Computed values

Ag2EuGaGe (I4mm, #107) by LDA+U → mean density of states in a window of roughly ±0.2 eV centred on EF 0.403 states/eV per atom, spin polarisation of the electronic states near the Fermi level -2.29 %, largest on-site spin moment 6.725 Bohr magnetons
IrMg2Si2 (P4/mbm, #127) by PBEsol → lowest Γ-point phonon frequency excluding acoustic modes (imaginary reported as negative) 54.49 cm⁻¹
CSi (Imm2, #44) by PET-MAD-S 1.6 (machine-learned potential) → lowest Γ-point phonon frequency excluding acoustic modes (imaginary reported as negative) 333.3 cm⁻¹
SrSb2Sc2O7 (R32) by PBEsol → electron effective mass m* 1.45 m_0
rocksalt BaO by AM05 → average electronic part of the relative permittivity 4.201, directionally averaged long-wavelength refractive index 2.050, linear birefringence (e-ray index minus o-ray index) 0.000 [lab value: electronic permittivity = 3.83 (rocksalt), refractive index = 1.98 (at 589.3 nm, 293 K)]
Ca2Rh2Zn (Immm, #71) by OFR2 → ΔEf -0.42 eV/atom
GeLaRh (P4/nmm, #129) by r2SCAN → theoretical bandgap energy 0.00 eV
KLiO (I4/mmm, #139) by MACE-MPA-0 (machine-learned potential) → average volume per atom 20.5 Å^3/atom
AlCo7 (Fm-3m, #225), +1.5% [001] uniaxial strain by MEAM (force field) → average volume per atom 12.0 Å^3/atom
BaCa2OP2Sr (I4mm, #107), +0.5% [001] uniaxial strain by HSE06 → lowest Γ-point phonon frequency excluding acoustic modes (imaginary reported as negative) 82.20 cm⁻¹
GeHf2Sb3 (P-4m2, #115) by r2SCAN → theoretical bandgap energy 0.00 eV
Al2GaInN4 (C2/m, #12) by MACE-MPA-0 (machine-learned potential) → lowest Γ-point phonon frequency excluding acoustic modes (imaginary reported as negative) 99.07 cm⁻¹
NbCo2Ti (Fm-3m) by PBEsol → magnetization M 0.63 μB/atom
Lu2O2Te (P-3m1, #164) by PBEsol (remark: doubtful: the gap is so narrow that the bands may be inverted) → electron effective mass m* 0.34 m_0
Mg2O6SbY (R3, #146) by r2SCAN+D3(BJ) → ΔEf -2.80 eV/atom
Mg5SSeTe3 (R3m, #160) by PET-MAD-S 1.6 (machine-learned potential) → average volume per atom 29.8 Å^3/atom
S4SnV (R3m, #160) by optB88-vdW → mean density of states in a window of roughly ±0.2 eV centred on EF 0.435 states/eV per atom, spin polarisation of the electronic states near the Fermi level -26.36 %, largest on-site spin moment 1.031 Bohr magnetons
S2Se2TeZn5 (R3m, #160), biaxially strained by +1.5% in the (10-10) plane by MACE-MPA-0 (machine-learned potential) → strain energy 3.286 meV atom⁻¹, mean in-plane stress (negative in compression) 1.481 GPa
CrHf6In3Nb2 (Cmmm, #65) by LDA (remark: doubtful: it includes the strain energy of another functional's geometry) → Hf2CrIn–Hf2NbIn mixing energy (P4/mmm endmembers as reference) 17.13 meV atom⁻¹
CsGaH4 (F-43m) by r2SCAN → cell parameter a 7.891 Å, calculated density 2.793 g cm⁻³, mean nearest-neighbour distance 1.870 Å
CuNa2S2Se2Si (Fmm2, #42) by r2SCAN → ΔEf -0.76 eV/atom
InO6SnSrY (R3, #146) by LDA (remark: doubtful: it includes the strain energy of another functional's geometry) → ΔEf -2.72 eV/atom
AgC2Rb (P4/mmm, #123) by PBEsol → average volume per atom 26.1 Å^3/atom
Al2Ga5P3Sb4 (R3m, #160), P = 4.5 GPa by PET-OMAD-S+D3(BJ) (machine-learned potential) → average volume per atom 22.6 Å^3/atom